Simulation summary

HISS predicts that a neutral Ge vacancy in monoclinic Ni3GeSi2 [P2_1/m] (24-atom cell) has a mean density of states in a window of roughly ±0.4 eV centred on EF of 0.177 states/eV per atom. OFR2 gives a neutral Sn vacancy (site 3 of 4) in orthorhombic Y3Sn7 [Cmmm] (30-atom cell) a mean density of states in a window of roughly ±0.4 eV centred on EF of 0.406 states/eV per atom. r²SCAN predicts that a neutral Te vacancy in La8Bi4SbTe3 [R-3m] (32-atom cell) has a mean density of states in a window of roughly ±0.4 eV centred on EF of 0.485 states/eV per atom. LDA gives Mg at the Pb position in hexagonal Zr5Pb3Sb [P6_3/mcm] (1 in 12) a mean density of states in a window of roughly ±0.4 eV centred on EF of 0.619 states/eV per atom. BEEF-vdW gives Sr at the Ti position (6-fold site) in ε-TiO (1 in 18) a mean density of states in a window of roughly ±0.4 eV centred on EF of 0.232 states/eV per atom. rSCAN gives Sn at the C position (site 6 of 6) in monoclinic GeSiC3 [Cm] (1 in 18) a mean density of states in a window of roughly ±0.4 eV centred on EF of 0.097 states/eV per atom. optB88-vdW gives Li at the Sn position in Cu3Au-type Pt3Sn (1 in 8) a mean density of states in a window of roughly ±0.4 eV centred on EF of 0.461 states/eV per atom. BEEF-vdW predicts that Lu at the Sc position in rhombohedral Sc2SnAs [R-3m] (1 in 14) has a mean density of states in a window of roughly ±0.4 eV centred on EF of 0.391 states/eV per atom. optB88-vdW gives a neutral Au-on-Ga antisite defect in tetragonal SrMg2AuGa [I4mm] (25-atom cell) a mean density of states in a window of roughly ±0.4 eV centred on EF of 0.542 states/eV per atom. PBEsol gives Zn at the Al position in cubic Cu7Al [Fm-3m] (1 in 4) a mean density of states in a window of roughly ±0.4 eV centred on EF of 0.290 states/eV per atom. r2SCAN+SOC predicts that Zn at the Ge position in tetragonal Hf2Ge [I4/mcm] (1 in 8) has a mean density of states in a window of roughly ±0.4 eV centred on EF of 0.531 states/eV per atom. r2SCAN+SOC gives La2ScZn3Ga4 [C222] a mean density of states in a window of roughly ±0.4 eV centred on EF of 0.373 states/eV per atom.